First-principles data

An O atom (bonded to 3 Ga at 1.84 to 1.86 Å) (the higher in coupling of 2 such) in amorphous Ga-Zn oxide (Ga:Zn = 5:1) (defect-free, quenched sample 6) was studied in DFT-r2SCAN (remark: such values missed their lab check; a learned potential made the glass), where its nuclear quadrupole coupling constant C_Q of ¹⁷O equals 6.12 MHz and its η (EFG) equals 0.35. An O atom (bonded to 2 Ga and 1 Zn; 3.02 Å from the defect) at an O vacancy (charge 0; the missing O was bonded to 2 Ga and 1 Zn; nearest metals Ga at 1.6 Å, Ga at 1.8 Å, Zn at 2.5 Å, Zn at 3.0 Å and Zn at 3.4 Å) in amorphous Ga-Zn oxide (Ga:Zn = 1:5) was studied in DFT-r2SCAN (remark: such values missed their lab check; a learned potential made the glass; the sign means little, as η is near 1), where its nuclear quadrupole coupling constant C_Q of ¹⁷O equals 4.58 MHz and its η (EFG) equals 0.92. An O atom (bonded to 2 In and 2 Zn; 3.08 Å from the defect) at an O vacancy holding one H (charge -1; as H on metal; the missing O was bonded to 3 In and 1 Zn; nearest metals In at 2.0 Å, In at 2.1 Å, Zn at 2.4 Å, Zn at 3.2 Å and Zn at 3.2 Å) in a-InGaZnO (In:Ga:Zn = 2:1:3) was studied in HSE06 on r²SCAN geometries (remark: such values missed their lab check; a learned potential made the glass; it may ionize in a larger cell; metals trap two of the electrons, and in HSE06 such forms are almost never as stable as charge +1; includes a lasting rearrangement of the glass; the sign means little, as η is near 1), where its nuclear quadrupole coupling constant C_Q of ¹⁷O equals -3.06 MHz. An O atom (bonded to 1 In and 3 Zn; 3.39 Å from the defect) at an O vacancy (charge +2; the missing O was bonded to 4 Zn; nearest metals Zn at 1.9 Å, Zn at 2.0 Å, Zn at 2.2 Å, Zn at 2.5 Å and Zn at 3.4 Å) in a-InGaZnO (In:Ga:Zn = 1:1:4) was studied in LAK on r²SCAN geometries (remark: such values missed their lab check; a learned potential made the glass; includes a lasting rearrangement of the glass), where its nuclear quadrupole coupling constant C_Q of ¹⁷O equals -1.72 MHz.